DFT results

According to HSE06, NaCuO2 (sodium cuprate(III)) (#12) (temperature: 300) has a largest eigenvalue of the κ_l tensor at room temperature (HSE06 + BTE) of 37.96 W/(m·K), a directionally averaged lattice thermal conductivity κ_L of the isotopically pure crystal at room temperature from the HSE06 phonon BTE of 16.72 W/(m·K), a four-phonon scattering fraction for heat-carrying phonons at room temperature (BTE, HSE06) of 17.3 %, a cutoff MFP giving half of the total lattice thermal conductivity at room temperature by the BTE with the HSE06 hybrid functional of 19.6 nm, a phonon thermal conductivity along a at room temperature from the BTE with HSE06 force constants of 4.86 W/(m·K) and a lattice thermal conductivity along the b axis at room temperature from the Boltzmann transport equation with HSE06 of 37.96 W/(m·K).

According to HSE06, CaScTa2O3N3 (#146) has a calculated band gap of 3.6 eV.

At the r²SCAN level, Co3GeSi5 (Cmce) shows a cell volume per atom of 13 Å^3/atom.

According to PBEsol, HfBeGe (P-6m2) has a formation enthalpy of -0.6 eV/atom.

According to r2SCAN+rVV10, Al7Te10 (#155) has a r2SCAN phonon thermal conductivity in the a direction at room temperature from Boltzmann transport theory of 1.30 W/(m·K), a lattice thermal conductivity along the b axis at room temperature (BTE, r2SCAN) of 1.30 W/(m·K), a c-axis lattice thermal conductivity at room temperature from the Boltzmann transport equation with r2SCAN of 1.86 W/(m·K), a mean free path above which phonons carry half of the heat at room temperature (Boltzmann transport, r²SCAN) of 104.3 nm, a κ_L (avg., isotopically pure, 300 K, r2SCAN-BTE) of 1.51 W/(m·K) and a four-phonon contribution to the total scattering rate of heat-carrying phonons at room temperature (BTE, r2SCAN) of 14.3 %.

According to r²SCAN, Cu2PtSc3O6 (#164) has a net magnetic moment μ of 0.0 μB per atom.

According to rev-vdW-DF2, SrZnOSe (#186) has a formation enthalpy of -1.9 eV/atom.

At the r²SCAN level, Ge3Te5S (Cc) shows a net magnetic moment μ of 0.0 μB per atom.

According to r2SCAN+rVV10, ZnIn3As3Te (#8) has a crystallographic density D_x of 5.63 g cm⁻³ and an energy of cohesion of 3.04 eV/atom.

According to r2SCAN+rVV10, Rb3Ag2GaSeS3 (#14) has a crystallographic density D_x of 3.95 g cm⁻³ and an energy of cohesion of 3.33 eV/atom.

According to r2SCANh, LaPSe3 (#11) has a calculated band gap of 1.9 eV.

According to r²SCAN, BeGeN2 (#26) has a cell volume per atom of 9 Å^3/atom.

According to r²SCAN, Sm3Si6N11 (#100) has a cell volume per atom of 12 Å^3/atom.

At the r²SCAN level, MoBO3 (#167) shows a net magnetic moment μ of 0.0 μB per atom.

At the HSE06 level, GdAu3O6 (#2) shows a calculated energy gap including spin-orbit interaction of 2.10 eV.

According to HSE06, Na2TlBi (Fm-3m) (remark: without spin-orbit coupling) has a calculated band gap of 0.3 eV.

At the r2SCAN+DMFT at 600 K with a fixed double counting, paramagnetic, with an assumed rate for phonons level, CaMnB4 (#65) shows a ρ(T = 600 K) calculated within DMFT of 371 μΩ·cm.

According to HSE06, LiBe2BO4 (#31) has a calculated minimum vertical gap between the valence and conduction bands of 9.86 eV.

According to r²SCAN, CaBi2 (#141) has an electrical resistivity of a square nanowire 8 nm wide at room temperature (r2SCAN) of 47.0 μΩ·cm.

According to PBEsol, Sc2RhIr (P4/mmm) has a bulk modulus of 169 GPa.

At the r²SCAN level, Tl2MgNiAl10F36 (P3m1) shows a mean free path above which phonons carry half of the heat at room temperature (Boltzmann transport, r²SCAN) of 4.6 nm and a four-phonon contribution to the total scattering rate of heat-carrying phonons at room temperature (BTE, r2SCAN) of 11.0 %.

At the r²SCAN level, Li2Ti3O6 (I41/amd) shows a net magnetic moment μ of 0.0 μB per atom.

At the r²SCAN level, Si5C2N4 (21-31) (#157) (remark: may be polar) shows a specific surface energy of 3.0 J m⁻².

At the r²SCAN level, the (011) surface of LiAl(CN2)2 (Pbcn) shows a specific surface energy of 0.6 J m⁻².